compound; space group; case; method; result; experiment
Hf3ZrCN3; Pmmm; -; DFT-PBEsol; "crystallographic density Dx 12.11 g/cm³; average nearest-neighbor distance ⟨dNN⟩ 2.259 angstrom; lattice parameter along the a axis 3.207 angstrom; unit-cell parameter b 4.529 angstrom; lattice constant c 6.427 angstrom; mean distance between the zirconium site and the 6 closest atoms 2.280 angstrom"; -
AuGaTe2; I-42d; -; DFT-r2SCAN; "crystallographic density Dx 7.203 g/cm³; average nearest-neighbor distance ⟨dNN⟩ 2.676 angstrom; lattice parameter along the a axis 6.261 angstrom; lattice constant c 12.28 angstrom; mean distance between the gold site and the 4 closest atoms 2.730 angstrom"; -
Heusler ScCu2In; Fm-3m; -1% biaxial strain in the (001) plane; DFT-r2SCAN; "crystallographic density Dx 7.461 g/cm³; average nearest-neighbor distance ⟨dNN⟩ 2.748 angstrom; smallest first-neighbour distance of indium 2.748 angstrom; longest In bond length in the first coordination shell 2.748 angstrom; strain perpendicular to the (001) plane 1.215 %"; -
chalcopyrite GaAlAs2; I-42d; -; DFT-r2SCAN; "crystallographic density Dx 4.486 g/cm³; average nearest-neighbor distance ⟨dNN⟩ 2.456 angstrom; lattice parameter along the a axis 5.671 angstrom; lattice constant c 11.35 angstrom; shortest Ga nearest-neighbor distance 2.458 angstrom"; -
MgP3; R-3m; -; DFT-r2SCAN; "crystallographic density Dx 2.468 g/cm³; average nearest-neighbor distance ⟨dNN⟩ 2.294 angstrom; lattice parameter along the a axis 7.604 angstrom; lattice constant c 9.453 angstrom; mean distance between the magnesium site and the 6 closest atoms 2.726 angstrom"; -
cobalt phosphoselenide; P2_13; -; DFT-HSE06; "crystallographic density Dx 6.517 g/cm³; average nearest-neighbor distance ⟨dNN⟩ 2.274 angstrom; lattice parameter along the a axis 5.563 angstrom; mean distance between the cobalt site and the 6 closest atoms 2.319 angstrom"; CoPSe (pyrite-type derivative, Pa-3): density 6.29 g/cm³ (298 K, high-pressure modification, X-ray density)
L12 Mn3Ge; Pm-3m; -2.4% uniaxial strain along [001]; DFT-r2SCAN; "crystallographic density Dx 7.348 g/cm³; average nearest-neighbor distance ⟨dNN⟩ 2.654 angstrom; smallest first-neighbour distance of manganese 2.654 angstrom; longest Mn bond length in the first coordination shell 2.695 angstrom; mean transverse strain ε_trans 0.760 %"; -
PS2; C2/m; -; r2SCAN+D3(BJ); "crystallographic density Dx 2.583 g/cm³; average nearest-neighbor distance ⟨dNN⟩ 2.091 angstrom; lattice parameter along the a axis 13.93 angstrom; unit-cell parameter b 3.539 angstrom; lattice constant c 11.15 angstrom; conventional unit cell angle β 117.2 degrees"; -